compound & symmetry & case & method & surface energy [J/m2] \\
\hline
Mn2Fe3Al & Cmmm & (100) surface & DFT-r2SCAN & 2.08 \\